Calculated properties

a-SiO$_2$ with a surface OH coverage of 4.1 per nm², bis(2,4-dimethylpentadienyl)ruthenium adsorbed on a full inhibitor layer of (dimethylamino)trimethylsilane (bound by SiMe3(NMe2) + H* → SiC3H9* + C2H7N; 2.8 per nm²), less one molecule per cell,, 1.45 nm² surface unit cell; optB88-vdW//r2SCAN+rVV10 (remark: not checked against measurements; one patch of a glass that a learned potential made; the slab has a lower form); energy of molecular adsorption, with negative values meaning bound: -1.01 eV